Within r2SCAN meta-GGA, MnCo4Ga5 (space group P4/mmm) is found to have a rms displacement at 298 K (Mn, c) of 0.070 Å, a rms displacement at 298 K (Mn, perpendicular to c) of 0.080 Å, a rms displacement at 298 K (Co, c) of 0.073 Å, a rms displacement at 298 K (Co, perpendicular to c) of 0.071 Å, a rms displacement at 298 K (Ga, c) of 0.068 Å and a rms displacement at 298 K (Ga, perpendicular to c) of 0.070 Å.

Within r2SCAN+U, colquiriite-type LiCaNiF6 (at 300 K) is found to have a frequency below which heat is carried (50%) of 64 cm-1 and a frequency below which heat is carried (90%) of 183 cm-1.

Within r2SCAN meta-GGA, Mg2ZnSe2S (space group Cmc21) is found to have a powder d of 2.37 pm/V, a largest d with pump and harmonic polarised alike of 4.31 pm/V and a Miller ratio of 0.050 pm/V.

CoInTiS3 (space group P21/m) was studied in HSE06 hybrid DFT, where its electronic permittivity equals 11.3, its refractive index equals 3.36, its birefringence equals 0.629, its reflectance below the gap equals 0.293 and its electronic polarisability equals 22.7 Å³ per formula unit.

Within HSE06+SOC, p-type transport in BaCuSF (space group P4/nmm) is found to have a Seebeck coefficient at 600 K (doping 1e+18 per cm³) of 694 μV/K, a Seebeck coefficient at 600 K (doping 1e+19 per cm³) of 496 μV/K, a Seebeck coefficient at 600 K (doping 1e+20 per cm³) of 298 μV/K and a Seebeck coefficient at 600 K (doping 1e+21 per cm³) of 105 μV/K.

HgBeS2 (space group I-42d) was studied in r2SCAN meta-GGA, where its static dielectric constant equals 14.9.

wurtz-kesterite Li2ZnSnS4 was studied in r2SCAN meta-GGA, where its percent change of axes for 1 percent of volume (a) equals 0.30, its percent change of axes for 1 percent of volume (b) equals 0.29 and its percent change of axes for 1 percent of volume (c) equals 0.37.

CuPtTeO6 (space group C2/c) (at 300 K) was studied in r2SCAN meta-GGA, where its frequency below which heat is carried in 100 nm grains (50%) equals 83 cm-1 and its frequency below which heat is carried in 100 nm grains (90%) equals 227 cm-1.

CaV3O8 (space group C2/m) was studied in PBEsol+U, where its highest polar longitudinal frequency equals 997 cm-1.

Sr3TiRuO7 (space group I4mm) was studied in r2SCAN meta-GGA, where its formation energy equals -2.81 eV per atom.

Na2W2O7 (space group Cmc21) was studied in HSE06 hybrid DFT, where its electronic permittivity equals 4.02, its refractive index equals 2.01, its birefringence equals 0.221, its reflectance below the gap equals 0.112 and its electronic polarisability equals 16.5 Å³ per formula unit.

The oxygen 1s core state in NiSb2O6 (space group P42/mnm) was studied in r2SCAN+U, where its binding energy from the valence band top equals 528.69 eV.